DFT results

| Compound | Case | Method | Remark | Thermodynamic energy threshold E$_{thr}$ at 0 K [eV] |
|---|---|---|---|---|
| appearance of F⁺ from gaseous GaF$_3$(CO) under electron impact (co-products: GaF$_2$(CO) + 2 e⁻) | - | r2SCAN-D4//ωB97X-D3(BJ) | not checked against measurements | 22.88 |
| the gas-phase dissociative ionization e⁻ + BF(NH2) → BF + NH2⁺ + 2 e⁻ | - | B2GP-PLYP-D3(BJ)//ωB97X-D3(BJ) | not checked against measurements | 14.51 |
| dissociative electron attachment to gas-phase SbBr$_2$(NH$_2$) yielding Br⁻ and SbBr(NH$_2$) | - | B2GP-PLYP-D3(BJ)//ωB97X-D3(BJ) | not checked against measurements | -0.36 |
| dissociative ionization of gas-phase MoSCl by electron impact to give MoS⁺ + Cl + 2e⁻ | - | CCSD(T)//ωB97X-D3(BJ) | not checked against measurements; some of this molecule's thresholds have a large triples correction; spin-contaminated | 11.76 |
| dissociative ionization of gas-phase GeCl$_2$(NH$_3$) by electron impact to give GeCl(NH$_3$)⁺ + Cl + 2e⁻ | - | CCSD(T)//ωB97X-D3(BJ) | not checked against measurements | 10.42 |
| the gas-phase dissociative electron attachment e⁻ + PdCl2 → PdCl + Cl⁻ | - | B2GP-PLYP-D3(BJ)//ωB97X-D3(BJ) | not checked against measurements | -1.40 |
| dissociative ionization of gas-phase Si$_2$H$_3$ by electron impact to give SiHSiH⁺ + H + 2e⁻ | parent molecule: disilenyl radical | ωB97M-V//ωB97X-D3(BJ) | not checked against measurements | 10.05 |
| gas-phase ion-pair formation e⁻ + n-C3F7I → CF2ICF2⁻ (as loosely held pieces) + CF3⁺ + e⁻ | parent molecule: heptafluoro-1-iodopropane | r2SCAN-D4//ωB97X-D3(BJ) | not checked against measurements | 9.73 |
| gas-phase ion-pair formation e⁻ + AlH(iPr) → AlH⁻ + iPr⁺ + e⁻ | - | ωB97M-V//ωB97X-D3(BJ) | not checked against measurements | 8.57 |
| the gas-phase ion-pair formation e⁻ + FeO2 → FeO⁺ + O⁻ + e⁻ | - | PBE0-D3(BJ)//ωB97X-D3(BJ) | not checked against measurements; a ground state's spin is unsure | 11.01 |
| gas-phase dissociative ionization e⁻ + nBu → C2H5 + C2H4⁺ + 2 e⁻ | parent molecule: butyl radical | PBE0-D3(BJ)//ωB97X-D3(BJ) | not checked against measurements | 11.29 |
| dissociative electron attachment to gas-phase Ru(NH$_3$) giving Ru⁻ + NH$_3$ | - | B2GP-PLYP-D3(BJ)//ωB97X-D3(BJ) | not checked against measurements; a ground state's spin is unsure; an atom's spin-orbit lowering may be too small | -0.47 |
| gas-phase dissociative ionization e⁻ + PO(OMe)2 → PO(OMe)⁺ + OCH3 + 2 e⁻ | - | B2GP-PLYP-D3(BJ)//ωB97X-D3(BJ) | not checked against measurements | 12.28 |
| dissociative ionization of gaseous InH(OH) by electron impact to give InH + OH⁺ + 2 e⁻ | - | CCSD(T)//ωB97X-D3(BJ) | not checked against measurements | 15.32 |
| the gas-phase dissociative ionization e⁻ + In(OH) → In + OH⁺ + 2 e⁻ | - | CCSD(T)//ωB97X-D3(BJ) | not checked against measurements | 16.97 |
| gas-phase dissociative electron attachment e⁻ + ZrCl(OMe)2 → ZrCl(OMe)⁻ + OCH3 | - | r2SCAN-D4//ωB97X-D3(BJ) | not checked against measurements | 4.25 |